Calculated properties

Task: estimate the WC result for SrHOBr [P6_3mc, hexagonal] (remark: without LO-TO splitting).
Answer: maximum zone-center phonon frequency (no LO-TO splitting) 3494 cm⁻¹

Task: estimate the EAM (force field) result for Ti2Ni3Cu3 [R32, rhombohedral] (remark: without LO-TO splitting).
Answer: maximum zone-center phonon frequency (no LO-TO splitting) 312 cm⁻¹

Task: estimate the MACE-MPA-0 (machine-learned potential) result for Ba2Sc2Sb2P [I4/mmm, tetragonal] (remark: without LO-TO splitting).
Answer: maximum zone-center phonon frequency (no LO-TO splitting) 413 cm⁻¹

Task: estimate the PET-MAD-S 1.6+D3(BJ) (machine-learned potential) result for Sn4PtS8Se2 [Cm] (remark: without LO-TO splitting).
Answer: maximum zone-center phonon frequency (no LO-TO splitting) 332 cm⁻¹

Task: estimate the MACE-MPA-0 (machine-learned potential) result for TiNbO4 [Pmma, orthorhombic] (remark: without LO-TO splitting).
Answer: maximum zone-center phonon frequency (no LO-TO splitting) 643 cm⁻¹

Task: estimate the GGA-PBEsol result for V3WCr [C2/m, monoclinic] (remark: without LO-TO splitting).
Answer: maximum zone-center phonon frequency (no LO-TO splitting) 310 cm⁻¹

Q: What does GGA-PBEsol give for V6Mo [R-3, rhombohedral] (remark: without LO-TO splitting)?
A: The maximum zone-center phonon frequency (no LO-TO splitting) is 260 cm⁻¹.

Q: What does PET-OMAD-S (machine-learned potential) give for YScIn2N4 [I-4m2, tetragonal] (remark: without LO-TO splitting)?
A: The maximum zone-center phonon frequency (no LO-TO splitting) is 523 cm⁻¹.